| formula | space group | theory | remark | formation energy per atom [eV/atom] |
|---|---|---|---|---|
| LaAu2B2C | I4/mmm | r2SCAN+rVV10 | - | -0.31 |
| Al2ScInSb4 | I-4, no. 82 | PET-OMat-S (machine-learned potential) | - | -0.18 |
| CsMg4P3 | P4/mmm | MACE-MPA-0 (machine-learned potential) | - | -0.66 |
| ZnHg4S2Se3 | Imm2, no. 44 | PBEsol | - | -0.30 |
| B5N3PAs | Imm2, no. 44 | LDA | doubtful: it includes the strain energy of another functional's geometry | -0.50 |
| ScK2F5 | P4/mmm, no. 123 | HSE06 | - | -3.53 |
| In6NP4As | P3m1, no. 156 | OFR2 | - | -0.19 |
| BaCaPd | P21/m | PBEsol | - | -0.45 |